Simulation summary

defect complex V_In + 2 H near the heterointerface of an amorphous HfO$_2$ film on amorphous In$_3$GaZn$_2$O$_8$ (in the amorphous In$_3$GaZn$_2$O$_8$, 3.2 Å away from interface 1) was studied in HISS (remark: one site in one model; includes a wider rearrangement of the stack; the passivant doesn't stay bonded at the defect; not checked against measurements), where its binding energy (positive if bound) relative to 2 free H atoms (charge +1 before and after) equals 8.91 eV and its binding energy (positive if bound) relative to 2 free H atoms (Fermi level at mid-gap of amorphous In3GaZn2O8) equals 9.15 eV.

the product complex of the gas-phase reaction WCl5 + Si(OCH3)(OSiH3)3 → W(OSi(OSiH3)3)Cl4 + CH3Cl (doublet; second reactant: a molecular model of a methoxy group; surface modeled: silica) was studied in ωB97X-D3(BJ), where its C-Cl distance (bond that the reaction forms) equals 1.78 Å and its C-Cl Mayer bond order (bond that the reaction forms) equals 0.92.

Within transition-state theory on ωB97M-V//r2SCAN+rVV10, the reaction O-H* + Ru(tmm)(CO)3 → O-Ru(CO)3(tmm·H)* (Ru(tmm)(CO)3 = tricarbonyl(trimethylenemethane)ruthenium) at a full inhibitor layer of pyridine (bound by pyridine + H* → C5H6N*; 1.4 per nm²) on a-TiO$_2$ slab with 4.1 surface OH per nm² (1.46 nm² slab cell, gas phase at 10 Pa) (remark: not checked against measurements; a higher saddle may lie on the way; an unconfirmed saddle; one patch of a glass that a learned potential made; the product can fall back, so it assumes a further step that takes 1 s; the reference layer relaxed to a lower form; with estimated vibrations) is found to have a log10 of the net rate per site in s⁻¹, ignoring competing reactions (150 °C) of -8.5, a log10 of the net rate per site in s⁻¹, ignoring competing reactions (250 °C) of -9.6 and a log10 of the net rate per site in s⁻¹, ignoring competing reactions (350 °C) of -10.3.

Within rev-vdW-DF2, the reaction MoH(Cp)* → Mo(Cp)* + H* on Mo(321) (remark: this method missed its lab check) is found to have an activation barrier from the adsorbed reactant of 0.18 eV.

Within rev-vdW-DF2, CH$_2$* → CH* + H* on Si-terminated TiSi(210) (b < c < a) (remark: this method missed its lab check) is found to have an activation barrier from the adsorbed reactant of 0.96 eV.

a C₃-back-bonded Si dangling bond near the polar-face interfaces of nitrided SiO$_2$ with 4H-SiC (0.7 Å into the 4H-SiC from interface 1, the Si face, (0001), of 4H-SiC against nitrided SiO2, total charge 0, reaction: Si• + HF → Si-F + H) was studied in LC-ωPBE (remark: one path at one site in one model; the reactants have a lower arrangement; not checked against measurements), where its energy of the initial state relative to the neutral dangling bond alone and HF in the gas equals 0.19 eV.

Within transition-state theory on r2SCAN+rVV10, the reaction [C5H9O2]* + HfCp(NMe2)3 → NMe2* + [C5H9O2]Hf(C5H5)(NMe2)2* (HfCp(NMe2)3 = (cyclopentadienyl)tris(dimethylamido)hafnium) at a full inhibitor layer of pivalic acid (bound by tBuCOOH + OH* → C5H9O2* + H2O; 3.3 per nm²), less one molecule per cell, on a-HfO$_2$ slab with 6.7 surface OH per nm² (1.19 nm² slab cell, gas phase at 10 Pa) (remark: not checked against measurements; a product has no bond to the surface, and might desorb; an unconfirmed saddle; one patch of a glass that a learned potential made; with estimated vibrations) is found to have a log10 of the reverse rate constant in s⁻¹ (250 °C) of -4.0.

A C dopant on an As site in cubic boron monoarsenide [F-43m] was studied in DFT-HSE06, where its distance from the C atom to its nearest neighbour, B (charge -1) equals 1.72 Å and its displacement of the C atom from the lattice site (charge -1) equals 0.02 Å.

An O atom (bonded to 1 In and 3 Zn; 3.14 Å from the defect) at an O vacancy holding one H (charge +1; as H on metal; the missing O was bonded to 2 In and 2 Zn; nearest metals Zn at 1.7 Å, In at 2.3 Å, Zn at 2.4 Å, In at 2.8 Å and Zn at 4.3 Å) in low-density amorphous InGaZnO$_4$ (5.24 g/cm³) was studied in DFT-r2SCAN (remark: not checked against measurements; a learned potential made the glass; includes a lasting rearrangement of the glass; without the cell's charged background, about 0.2 eV higher per unit of positive charge; with the core hole its sign may differ), where its initial-state O 1s binding-energy shift (relative to its element's mean in the defect-free film) equals 0.54 eV and its initial-state O 1s binding-energy shift (relative to the same atom without the defect) equals -0.25 eV.

Within transition-state theory on HSE06-D3(BJ)//r2SCAN+rVV10, the reaction N-H* + SiMe3(NHSiMe3) → N-SiMe2(NHSiMe3)* + CH4 (first ligand exchange) on β-Si3N4(0001) with 6.0 NH2 and 6.0 NH per nm² (1.50 nm² cell) (remark: r2SCAN+rVV10 missed its lab check on barriers) is found to have a log10 of the rate constant of crossing the barrier in s⁻¹ (from the adsorbed state, 100 °C) of -18.7, a log10 of the rate constant of crossing the barrier in s⁻¹ (from the adsorbed state, 200 °C) of -12.4, a log10 of the rate constant of crossing the barrier in s⁻¹ (from the adsorbed state, 300 °C) of -8.2 and a log10 of the rate constant of crossing the barrier in s⁻¹ (from the adsorbed state, 400 °C) of -5.3.

Ga solute atom at an Al lattice site near the I1 SF on (0001) of aluminium nitride (AlN) [P6$_3$mc] (q = 0) was studied in DFT-r2SCAN, where its Bader charge of Ga (on the site nearest the fault plane) equals 1.65 e, its distance from Ga to its nearest atom (on the site nearest the fault plane) equals 1.94 Å, its Bader charge of Ga (far from the fault) equals 1.66 e, its distance from Ga to its nearest atom (far from the fault) equals 1.94 Å and its relaxation volume (far from the fault) equals 1.9 Å³.

Within r2SCAN + T-matrix and Boltzmann transport, an Y dopant on a B site in boron nitride (BN) [F-43m] (defect charge q = 0, n$_{def}$ = 1 × 10^20 cm^-3, T = 300 K, RTA solution) (remark: this method missed its lab check) is found to have a phonon frequency (below which 50% of the heat is carried) of 12 THz and a phonon mean free path (below which 50% of the heat is carried) of 76 nm.

Within DFT-HSE06, the Au–B complex (Au$_{\mathrm{Si}}$–B$_{\mathrm{Si}}$) in c-elemental silicon (charge 0, spin 1, about C1 symmetry, nucleus: Si with 4 Si at 2.35 to 2.36 Å, 6.82 Å from the atom with the most spin) (remark: the ground state is unsure) is found to have a net spin on the atom (in its Voronoi cell) of 0.034 electrons, a net s spin on the atom (in its PAW sphere) of 0.003 electrons, a net p spin on the atom (in its PAW sphere) of 0.014 electrons and a net d spin on the atom (in its PAW sphere) of 0.001 electrons.

GaHI → GaH + I (gas phase) was studied in r2SCAN-D4//ωB97X-D3(BJ) (remark: not checked against measurements), where its bond dissociation energy at 0 K equals 1.99 eV.

monoclinic ZrO$_2$, space group P21/c, with La on 6.25% and Nb on 6.25% of cation sites (fully relaxed Zr$_{28}$La$_2$Nb$_2$O$_{64}$ supercell, one special quasi-random structure) was studied in DFT-r2SCAN (remark: not checked against measurements), where its mean optical permittivity equals 4.92.

Tetraisopropoxohafnium adsorbed on a full inhibitor layer of bis(dimethylamino)dimethylsilane (bound by SiMe2(NMe2)2 → SiC4H12N* + C2H6N*; 1.3 per nm²), less one molecule per cell, on bare W(110) surface (A = 1.48 nm² per cell) was studied in transition-state theory on r2SCAN+rVV10 (remark: not checked against measurements; with estimated vibrations), where its Arrhenius activation energy of molecular desorption (250 °C) equals 3.00 eV, its log10 of the prefactor of molecular desorption in s⁻¹ (250 °C) equals 22.6, its log10 of the rate constant of molecular desorption in s⁻¹ (150 °C) equals -13.2, its log10 of the rate constant of molecular desorption in s⁻¹ (250 °C) equals -6.3 and its log10 of the rate constant of molecular desorption in s⁻¹ (350 °C) equals -1.7.

Within B2GP-PLYP-D3(BJ)//ωB97X-D3(BJ), the gas-phase dissociation W(NtBu)(NMe2)2 → W(NtBu)(NMe2) + NMe2 (remark: not checked against measurements; a ground state's spin is unsure) is found to have a bond dissociation energy at 0 K of 4.39 eV.

Co substituting for Al at the Σ5 (210)[001] symmetric tilt grain boundary in L1_2-Al$_3$Sc (substitutional at an Al site 2.2 Å from the GB plane, one solute per 1.12 nm²) was studied in DFT-r2SCAN (remark: not checked against measurements), where its segregation energy from a substitutional site in bulk Al3Sc (negative if bound) equals -0.31 eV.

A Co dopant on a Si site in 4H-carborundum [P6$_3$mc] (4H polytype, charge -2, spin 3/2, on the hexagonal site of Si, about C3v symmetry, nucleus: Si with 4 C at 1.82 to 1.91 Å, 3.07 Å from the atom with the most spin, mean of 3 alike) was studied in DD-PBE0 on HSE06 geometries (remark: the isotropic part lacks core polarization), where its isotropic ²⁹Si hyperfine coupling a equals -4.16 MHz and its axial ²⁹Si hyperfine coupling b (A∥ = a + 2b) equals -0.51 MHz.

Within r2SCAN+rVV10, the removal of one surface atom as Ti(g) on initially bare TiN(111), ending in Ti, after replacing 1.1 N per nm² by 3 Cl each (surface area of 0.93 nm² per cell) (remark: not checked against measurements; an upper bound; its electronic state is in doubt) is found to have a removal energy (at the easiest site found, with any ligands taken from the surface) of 6.10 eV.

Within r2SCAN+rVV10, a P4mm BaTiO$_3$(001) ferroelectric capacitor with SrO-terminated SrVO$_3$(001) top and bottom electrodes in short circuit (film: 17 cation layers, termination: TiO$_2$, electrodes: SrVO$_3$ (cubic perovskite) strained to the film, model: abrupt single-domain) (remark: not checked against measurements; sensitive to spin; carriers spilled into the film in r2SCAN+rVV10, so barriers and fields reflect a pinned band edge, not the interface) is found to have an out-of-plane electric field in the film (negative if it opposes the polarization) of -1.9 MV/cm.

Interstitial Ti in alpha-quartz germanium oxide [P3$_1$21] was studied in DFT-r2SCAN (remark: the spin is unsure; a lower state may be missing), where its unpaired electrons (charge +4) equals 0.0, its unpaired electrons (charge +2) equals 0.0, its unpaired electrons (charge +1) equals 1, its unpaired electrons (charge 0) equals 0.0 and its local moment on the Ti atom (charge +1, in its PAW sphere) equals 0.87 μB.

Within r2SCAN+rVV10, the bare Ta(110) surface with adsorbed ethanethiol (coverage 0.81 per nm², reacted: split into C2H5S (on Ta) and H (on Ta), 1 S-H bond opened) (remark: this method missed its lab check; other products may be lower) is found to have a reactive adsorption energy from the gas (negative if exothermic) of -4.71 eV.

Within transition-state theory on ωB97M-V//r2SCAN+rVV10, (cyclopentadienyl)tris(dimethylamido)hafnium adsorbed on a full inhibitor layer of 2,2,6,6-tetramethyl-3,5-heptanedione (enol) (bound by Hthd + OH* → C11H19O2* + H2O; 1.4 per nm²), less one molecule per cell, on a-SiO$_2$ slab with 4.1 surface OH per nm² (A = 1.45 nm² per cell) (remark: not checked against measurements; one patch of a glass that a learned potential made; the slab has a lower form; with estimated vibrations) is found to have a Arrhenius activation energy of molecular desorption (250 °C) of 1.02 eV, a log10 of the rate constant of molecular desorption in s⁻¹ (150 °C) of 7.0, a log10 of the rate constant of molecular desorption in s⁻¹ (250 °C) of 9.3 and a log10 of the rate constant of molecular desorption in s⁻¹ (350 °C) of 10.9.

Within r2SCAN+rVV10, Ce-doped tetragonal HfO$_2$ (P42/nmc) with 6.25% of the cation sites substituted (epitaxial constraint: polar phase (111), biaxial strain +2%, orientation of lowest energy for this phase, 1 SQS, Hf$_{30}$Ce$_2$O$_{64}$) (remark: not checked against measurements; the tetragonal cell is distorted, and is tetragonal only on average) is found to have a mean optical permittivity of 4.86.

Within r2SCAN on r2SCAN+rVV10 geometries, reacted Si(OEt)4 (split into C6H15O3Si (on Al and Ru) and C2H5O (on Al and Ru)) on bare (110) face of RuAl (surface coverage 1.00 nm⁻²) (remark: other products may be lower) is found to have a work function with the adsorbate of 3.30 eV.

A surface Al atom (bonded to 5 O; 0.6 Å below the adsorbate-free surface's top heavy atom) beside reacted ZnMe2 (split into CH3Zn (on O) and CH3 (on Al)) on clean α-Al$_2$O$_3$(0001) slab (surface coverage 0.73 nm⁻²) was studied in r2SCAN ΔSCF on r2SCAN+rVV10 geometries (remark: its lab check passed, but had no case like this; other products may be lower), where its core-level Al 2p3/2 binding-energy shift (relative to the substrate's own line) equals -0.20 eV, its initial-state part of the Al 2p3/2 shift (relative to the substrate's own line) equals -0.39 eV and its final-state (screening) part of the Al 2p3/2 shift (relative to the substrate's own line) equals 0.19 eV.

the sublimation of 1/2 W$_2$(O$_2$CCF$_3$)$_4$(s) to WC$_4$F$_6$O$_4$(g) (molecules joined by long bonds, space group P-1, 1 formula unit per primitive cell, hypothetical packing copied from the Mo analogue) was studied in r2SCAN+rVV10//rev-vdW-DF2 (remark: the same calculation in rev-vdW-DF2 missed its lab check on differences between like compounds), where its static sublimation energy (no vibrations) equals 441.4 kJ/mol and its sublimation enthalpy at 298 K equals 433.8 kJ/mol.

Within optB88-vdW//rev-vdW-DF2, the bond-breaking step that turns adsorbed Si$_2$Cl$_6$ into adsorbed SiCl$_2$SiCl$_3$ plus chlorine adatom on Co/Si-terminated CoSi(100) (remark: the same calculation in rev-vdW-DF2 missed its lab check) is found to have an activation barrier from the adsorbed reactant of 0.11 eV and an energy of the transition state relative to the gas-phase reactant of -1.67 eV.

An O atom (bonded to 4 Zn; 3.15 Å from the defect) at an O vacancy (charge +2; the missing O was bonded to 1 Ga and 2 Zn; nearest metals Zn at 2.0 Å, Ga at 2.0 Å, Zn at 2.5 Å, Zn at 3.2 Å and Ga at 3.2 Å) in amorphous Ga-Zn oxide (Ga:Zn = 1:5) was studied in LAK on r2SCAN geometries (remark: such values missed their lab check; a learned potential made the glass; the sign means little, as η is near 1), where its quadrupole coupling C_Q of ¹⁷O equals 1.21 MHz.

the gas-phase ion-pair formation e⁻ + WOCl4(NHMe2) → WCl4(NHMe2)⁺ + O⁻ + e⁻ was studied in PBE0-D3(BJ)//ωB97X-D3(BJ) (remark: not checked against measurements), where its thermochemical threshold energy at 0 K equals 11.60 eV.

the bond-breaking step that turns adsorbed H$_2$O into adsorbed OH plus hydrogen adatom on Al/Co-terminated CoAl(110) was studied in rev-vdW-DF2 (remark: this method missed its lab check), where its activation barrier from the adsorbed reactant equals 0.48 eV and its energy of the transition state relative to the gas-phase reactant equals 0.03 eV.